With r2SCAN, we obtain for a C-on-Si antisite defect complexed with the H interstitial (C$_\text{Si}$–H$_\text{i}$) in 4H-carborundum (P6$_3$mc) (4H polytype, charge -1, Cs symmetry, local vibrational mode: the highest of 3, mainly a stretch of C-H) (remark: rough, as the stretch pulls hard on its neighbours) a harmonic wavenumber of 2592 cm-1, a harmonic wavenumber (D in place of the defect's H) of 1900 cm-1 and a harmonic wavenumber (¹³C in place of ¹²C at the defect's C) of 2585 cm-1.

Calculations on the band of the skeletal bend at CH2 bonded to C and N (one mode per cell) at the reacting site after the step Hf(NEtMe)4 → Hf(NEtMe)3* + NEtMe* on p(2×2) buckled-dimer reconstruction of clean Si(100) (cell covering 1.2 square nanometres) with rev-vdW-DF2 (remark: the product may have lower forms) yield a harmonic wavenumber of 299 cm-1.

Calculations on the band of the bend of NH bonded to two Si (mixed with the umbrella of CH3 bonded to Si; one mode per cell) at the reacting site after the step N-H* + SiMe3(NMe2) → N-SiMe2(NMe2)* + CH4 on β-Si$_3$N$_4$(0001) with 6.0 NH$_2$/nm² and 6.0 NH/nm² (cell covering 1.5 square nanometres) with rev-vdW-DF2 (remark: such values missed their lab check in r2SCAN+rVV10; the product may have lower forms) yield a harmonic wavenumber of 1225 cm-1.

Calculations on Be on In's site next to interstitial H in zinc-blende InP (F-43m) (charge 0, C3v symmetry, local vibrational mode: the 3rd highest of 7 found about its light atoms, a bend or wag of H across its bond to P, 2-fold degenerate) with PBEsol at r2SCAN's lattice (remark: further local modes may be missing) yield a harmonic wavenumber (64-site cell, one k-point) of 448 cm-1.